DFT results

Within r2SCAN with HSE06 band edges, Sn vacancy in Sr2Sn [Pnma] (remark: further charges may be stable) is found to have a number of unpaired electrons in the +2 charge state of 0.00, a number of unpaired electrons in the +1 charge state of 1 and a number of unpaired electrons in the 0 charge state of 2.
A chlorine-on-oxygen substitution in baddeleyite (ZrO2) (4e site (0.43, 0.17, 0.66)) was studied in r2SCAN with HSE06 band edges (remark: further charges may be stable), where its number of unpaired electrons in the +1 charge state equals 0.00 and its number of unpaired electrons in the 0 charge state equals 1.
Ta on Y's site in YAG (Y3Al5O12) [Ia-3d] was studied in r2SCAN with HSE06 band edges, where its number of unpaired electrons in the +2 charge state equals 0.00, its number of unpaired electrons in the +1 charge state equals 1, its number of unpaired electrons in the 0 charge state equals 2 and its number of unpaired electrons in the -1 charge state equals 1.
A sodium-on-calcium substitution in rock-salt CaO was studied in r2SCAN with HSE06 band edges (remark: further charges may be stable), where its number of unpaired electrons in the 0 charge state equals 1 and its number of unpaired electrons in the -1 charge state equals 0.00.
Within r2SCAN+rVV10 with HSE06 band edges, a phosphorus-on-sulfur substitution in orthorhombic CuCsS4 [No. 19] (Wyckoff position 4a (0.15, 0.36, 0.85)) is found to have a number of unpaired electrons in the +1 charge state of 0.00, a number of unpaired electrons in the 0 charge state of 1 and a number of unpaired electrons in the -1 charge state of 0.00.
A nitrogen-on-oxygen substitution in cubic Ga5Lu3O12 [No. 230] was studied in r2SCAN with HSE06 band edges, where its number of unpaired electrons in the +3 charge state equals 2, its number of unpaired electrons in the +2 charge state equals 1, its number of unpaired electrons in the +1 charge state equals 0.00, its number of unpaired electrons in the 0 charge state equals 1 and its number of unpaired electrons in the -1 charge state equals 0.00.
Within r2SCAN with HSE06 band edges, a nitrogen-on-tellurium substitution in monoclinic RuAsTe [No. 14] is found to have a number of unpaired electrons in the +3 charge state of 0.00, a number of unpaired electrons in the +2 charge state of 1, a number of unpaired electrons in the +1 charge state of 0.00 and a number of unpaired electrons in the -1 charge state of 0.00.
A zinc monovacancy in α-V2Zn2O7 was studied in r2SCAN with HSE06 band edges, where its number of unpaired electrons in the +3 charge state equals 1, its number of unpaired electrons in the +2 charge state equals 0.00, its number of unpaired electrons in the +1 charge state equals 1, its number of unpaired electrons in the 0 charge state equals 0.00 and its number of unpaired electrons in the -2 charge state equals 0.00.
Within r2SCAN with HSE06 band edges, a zinc monovacancy in inverse spinel SnZn2O4 [No. 74] (Wyckoff position 4c at (0.25, 0.25, 0.25)) (remark: further charges may be stable) is found to have a number of unpaired electrons in the 0 charge state of 0.00, a number of unpaired electrons in the -1 charge state of 1 and a number of unpaired electrons in the -2 charge state of 0.00.
Within r2SCAN+rVV10 with HSE06 band edges, a sulfur-on-phosphorus substitution in monoclinic Sr5P8 [No. 12] (atomic position 4i: 0.29, 0, 0.74) is found to have a number of unpaired electrons in the +1 charge state of 0.00, a number of unpaired electrons in the 0 charge state of 1 and a number of unpaired electrons in the -1 charge state of 0.00.
Within r2SCAN with HSE06 band edges, Mg on Al's site in Sr6YAl(BO3)6 [R-3] (remark: further charges may be stable) is found to have a number of unpaired electrons in the 0 charge state of 1 and a number of unpaired electrons in the -1 charge state of 0.00.
A copper-on-cadmium substitution in sphalerite-type CdTe was studied in r2SCAN+rVV10 with HSE06 band edges (remark: further charges may be stable), where its number of unpaired electrons in the 0 charge state equals 1 and its number of unpaired electrons in the -1 charge state equals 0.00.